Simulation summary

At the PBEsol on r2SCAN geometries level, one impact of a neutral 50 eV Ar atom on β-Si3N4(0001) with 6.0 NH2 and 6.0 NH per nm², after 4.0 exchanges per nm² of NH2 for F (incident along the normal, aimed at a point 0.1 Å from the highest Si atom, on a line that passes 0.54 Å from H 0.8 Å above the top and 0.95 Å from N at the top, slab at 0 K) (remark: not checked against measurements; a longer run might end differently; one trajectory, not a mean) shows an energy of the relaxed post-impact slab and all outgoing species at rest, relative to the initial slab plus the isolated projectile of 5.88 eV.

According to r2SCAN meta-GGA, one impact of a neutral 25 eV Kr atom on m-HfO2(-111) fluorinated to 18.3 F atoms/nm² (incident along the normal, on a line that passes 1.14 Å from F 1.0 Å above the top and 1.30 Å from Hf 0.5 Å below the top, slab at 0 K) (remark: not checked against measurements; one trajectory, not a mean; too near zero to tell its sign) has an energy of the relaxed post-impact slab and all outgoing species at rest, relative to the initial slab plus the isolated projectile of 0.00 eV.

According to r2SCAN+rVV10 on r2SCAN geometries, one impact of a neutral 25 eV Xe atom on p(2×2) asymmetric-dimer model of clean Si(100) (incident along the normal, on a line that passes 1.79 Å from Si at the top and 0.84 Å from Si 1.4 Å below the top, slab at 0 K) (remark: not checked against measurements; a longer run might end differently; not converged with the k-mesh; one trajectory, not a mean) has an energy of the relaxed post-impact slab and all outgoing species at rest, relative to the initial slab plus the isolated projectile of 5.28 eV.

At the r2SCAN+rVV10 on r2SCAN geometries level, one impact of a neutral 25 eV Ar atom on HCl-dosed α-quartz SiO2(0001) (9.7 geminal silanols nm⁻², 5.6 HCl nm⁻²) (incident along the normal, on a line that passes 1.41 Å from Cl 2.6 Å above the top and 1.92 Å from H 2.7 Å above the top, slab at 0 K) (remark: not checked against measurements; a longer run might end differently; one trajectory, not a mean; too near zero to tell its sign) shows an energy of the relaxed post-impact slab and all outgoing species at rest, relative to the initial slab plus the isolated projectile of 0.69 eV.

According to PBEsol on r2SCAN geometries, one impact of a neutral 25 eV Ar atom on rearranged form of amorphous Al2O3 with F (incident along the normal, aimed at a point 0.1 Å from the highest Al atom, on a line that passes 0.84 Å from F 1.3 Å above the top and 0.10 Å from Al at the top, slab at 0 K) (remark: not checked against measurements; one trajectory, not a mean; a learned potential made the glass) has an energy of the relaxed post-impact slab and all outgoing species at rest, relative to the initial slab plus the isolated projectile of 1.28 eV.